GLLB-SC run on AlGaSb2 (R3m, No. 160), -4.5% uniaxial strain along [11-20] finished: calculated bandgap energy = 0.46 eV
HSE03 run on Li3PS2Se2 (Fmm2, No. 42) finished: calculated bandgap energy = 2.60 eV
PBE0@PBE run on h-BN, -1% uniaxial strain along [11-20] (remark: doubtful: the step to a band edge, which was taken from another method's bands, may not hold here) finished: calculated bandgap energy = 5.55 eV [observed: unstrained BN (hexagonal, P63/mmc): band gap = 6.4 eV (approximate)]
PBE0@PBE run on Mo4S3Se5 (P3m1), -1.6% biaxial strain in the (0001) plane finished: calculated bandgap energy = 1.62 eV